First-principles data

Sr2ZrTiO6 (P4/mmm) by GGA-PBE → density 5.063 g/cm³, mean distance to the nearest neighbour 2.157 Å, lattice constant a 4.079 Å, lattice constant c 8.088 Å, mean distance from the Sr site to its 12 nearest neighbours 2.877 Å
Hf2ZrRuN4 (Pmmm), -1.6% biaxial strain in the (001) plane by r²SCAN → density of states within about 0.2 eV of the Fermi level 0.341 states/eV per atom, energy relative to the unstrained cell 10.09 meV/atom, mean in-plane stress, positive in tension -8.845 GPa
CuAu-ordered Al0.5Ga0.5N (P-4m2), -2% equibiaxial strain in (001) by GGA-PBEsol (remark: without LO-TO splitting) → highest zone-center phonon frequency 713 cm⁻¹
Ba3SeTe2 (P-6m2) by GLLB-SC → hole mass (harmonic mean over directions) 0.526 m_e
HfSiC2 (Pm), at the lattice parameters of TiSiC2 by HSEsol → calculated band gap 0.9 eV
Pb2SnNbO6 (P4/mmm) by SevenNet-l3i5 (machine-learned potential) → lowest optical phonon at the zone centre (negative if imaginary) -67.03 cm⁻¹
GeHf2O6 (C222) by GGA-PBE → density 4.327 g/cm³, mean distance to the nearest neighbour 1.844 Å, lattice constant a 6.065 Å, lattice constant b 10.15 Å, lattice constant c 6.551 Å, mean distance from the Hf site to its 4 nearest neighbours 1.953 Å
BaCr2As2 (I4/mmm) by RPBE → volume 23 Å³ per atom